Simulation summary

* Rh₂Mg₃Ba [P4/nmm, tetragonal]: r²SCAN site magnetic moment (max.) 0.05 μB, magnetisation μ_0M 0.02 T, absolute spin polarisation at the Fermi level 7 %
* LaAuAl3 [I4mm]: r²SCAN atomic volume 21 Å^3/atom